Computed values

Si(001)-(2×1):H surface (termination intact outside the sites involved), band of the Si-B stretch of BH2 bonded to Ge and Si (one mode per cell) at the reacting site after the step BH3(g) → BH2* + H* (at the two atoms of one dimer (bare Si and bare Ge)), 2.4 nm² surface cell by DFT (PBEsol) (remark: other bonds also changed, which the equation doesn't show; the product may have lower forms) => mean bond length ⟨r⟩ of the stretching bonds 2.069 Å
α-cristobalite SiO2(101) with 4.9 single silanols per nm², band of the O-H stretch of OH bonded to Si (one mode per cell) at the reacting site before the step O-MoOCl3* + NH3 → O-MoOCl2(NH2)* + HCl (earlier: MoOCl4 binds at O-H and loses Cl as HCl), 1.6 nm² cell by r2SCAN+rVV10 => mean bond length ⟨r⟩ of the stretching bonds 0.962 Å, axial component of the bond's Cartesian interatomic force constant 49.7 eV/Å²
Ir(111) with no preadsorbed species, band of the C-C stretch of CH bonded to two C and Ru (the higher in wavenumber of 2 such; 2 modes per cell) at the reacting site after the step RuCp2 → Ru(C5H5)* + C5H5*, 1.0 nm² surface cell by r2SCAN+rVV10 (remark: the product may have lower forms) => mean bond length ⟨r⟩ of the stretching bonds 1.426 Å, axial component of the bond's Cartesian interatomic force constant 28.0 eV/Å²
hydroxylated (1-102) surface of α-Al2O3 at OH coverages of 4.1 nm⁻² (terminal) and 4.1 nm⁻² (bridging), band of the O-H stretch of hydrogen-bonded OH bonded to three Al (the highest in wavenumber of 3 such; one mode per cell) at the reacting site after the step O-H* + SiMe3(NMe2) → O-SiMe3* + HNMe2, 1.2 nm² surface cell by r2SCAN+rVV10 (remark: the product may have lower forms) => mean bond length ⟨r⟩ of the stretching bonds 1.005 Å, axial component of the bond's Cartesian interatomic force constant 31.2 eV/Å², H-bond length d(H···O) 1.69 Å
hydroxyl-terminated MgO(111) (bridging OH, 13.1 nm⁻²), band of the C-H stretch of CH3 bonded to N (the highest in wavenumber of 3 such; 3 modes per cell) at the reacting site after the step O-H* + Hf(NMe2)4 → O-Hf(NMe2)3* + HNMe2, 0.9 nm² surface cell by DFT (PBEsol) (remark: the product may have lower forms) => mean bond length ⟨r⟩ of the stretching bonds 1.105 Å
β-Si3N4(0001) with 6.0 NH2 and 6.0 NH per nm², band of the antisymmetric Hf-N stretch of N bonded to two C and Hf (mixed with the rock of CH3 bonded to N; one mode per cell) at the reacting site after the step N-H* + Hf(NMe2)4 → N-Hf(NMe2)3* + HNMe2, 1.5 nm² cell by DFT (PBEsol) (remark: the product may have lower forms) => mean bond length ⟨r⟩ of the stretching bonds 2.070 Å
amorphous InGaZnO4 surface with 6.9 OH groups per nm², band of the O-H stretch of hydrogen-bonded OH bonded to Ga and In (one mode per cell) at the reacting site after the step O-GaMe2* + H2O → O-GaMe(OH)* + CH4 (earlier: GaMe3 binds at O-H and loses Me as CH4), 1.2 nm² surface cell by DFT (PBEsol) (remark: one small patch, and a learned potential made the glass; the product may have lower forms) => mean bond length ⟨r⟩ of the stretching bonds 0.996 Å
Mo(110) with no preadsorbed species, band of the Si-C stretch of CH3 bonded to Si (one mode per cell) at the reacting site after the step SiHMe3 → SiMe3* + H*, 1.1 nm² surface cell by r2SCAN+rVV10 (remark: the product may have lower forms) => mean bond length ⟨r⟩ of the stretching bonds 1.892 Å, axial component of the bond's Cartesian interatomic force constant 12.1 eV/Å²
amorphous HfO2 surface with 6.7 OH groups per nm², band of the O-H stretch of OH bonded to Hf (one mode per cell) at the reacting site before the step O-H* + SiMe3(NMe2) → O-SiMe3* + HNMe2, 1.2 nm² surface cell by r2SCAN+rVV10 (remark: one small patch, and a learned potential made the glass) => mean bond length ⟨r⟩ of the stretching bonds 0.959 Å, axial component of the bond's Cartesian interatomic force constant 50.8 eV/Å²
bare Ru(0001), band of the symmetric C-H stretch of CH3 bonded to Al (one mode per cell) at the reacting site before the step AlMe2* → AlMe* + Me* (earlier: AlMe3 monomer dissociates at its bond to Me), 1.0 nm² cell by rev-vdW-DF2 (remark: one Me had left the Al atom beforehand, which the equation doesn't show; other bonds also changed, which the equation doesn't show) => mean bond length ⟨r⟩ of the stretching bonds 1.103 Å
Al(111) with no preadsorbed species, band of the symmetric N-C stretch of CH3 bonded to N (one mode per cell) at the reacting site before the step SiMe3* → SiMe2* + Me* (earlier: SiMe3(NMe2) dissociates at its bond to NMe2), 1.1 nm² surface cell by DFT (PBEsol) => mean bond length ⟨r⟩ of the stretching bonds 1.467 Å
Cu(110) with no preadsorbed species, band of the antisymmetric Si-C stretch of CH3 bonded to Si (mixed with the rock of CH3 bonded to Si; one mode per cell) at the reacting site after the step SiMe3(NMe2) → SiMe3* + NMe2*, 1.1 nm² surface cell by DFT (PBEsol) (remark: the product may have lower forms) => mean bond length ⟨r⟩ of the stretching bonds 1.895 Å
hydroxylated h-La2O3(0001) (10.0 OH nm⁻²), band of the antisymmetric C-H stretch of CH3 bonded to Si (6 modes per cell) at the reacting site after the step O-H* + SiMe3(NMe2) → O-SiMe3* + HNMe2, 1.2 nm² surface cell by DFT (PBEsol) (remark: one of several forms of this termination; the product may have lower forms) => mean bond length ⟨r⟩ of the stretching bonds 1.105 Å
InP(110), clean surface, band of the In-Cl stretch of Cl bonded to In (one mode per cell) at the reacting site after the step HfCl4 → HfCl3* + Cl*, 1.5 nm² surface cell by r2SCAN+rVV10 (remark: the product may have lower forms) => mean bond length ⟨r⟩ of the stretching bonds 2.382 Å
Ge(100)-(2×1), with one SH and one H on each dimer, and every SH on the same side of the row, band of the Ge-S stretch of SH bonded to Ge (3 modes per cell) at the reacting site before the step S-H* + Hf(NMe2)4 → S-Hf(NMe2)3* + HNMe2, 1.3 nm² cell by DFT (PBEsol) => mean bond length ⟨r⟩ of the stretching bonds 2.249 Å
TiN(111), with a full layer of NH in the places of the next N, band of the N-H stretch of weakly hydrogen-bonded NH bonded to three Ti (4 modes per cell) at the reacting site after the step N-H* + MoO2Cl2 → N-MoO2Cl* + HCl, 0.9 nm² cell by rev-vdW-DF2 (remark: an idealized termination; the product may have lower forms) => mean bond length ⟨r⟩ of the stretching bonds 1.027 Å
GaAs(110), clean surface, band of the As-Si stretch of Si bonded to As and three C (one mode per cell) at the reacting site after the step SiMe3(NMe2) → SiMe3* + NMe2*, 1.4 nm² surface cell by DFT (PBEsol) (remark: the product may have lower forms) => mean bond length ⟨r⟩ of the stretching bonds 2.391 Å